Sn₃SiC₄ (space group P4̄3m), +1% (001) biaxial strain by PW91 (remark: doubtful: the k-points may have missed a band edge, or a crossing of bands) => electron effective mass 0.39 m_e
ZrSn₂S₆ (space group C2/m), -1.5% (001) biaxial strain by GLLB-SC => electron effective mass 0.77 m_e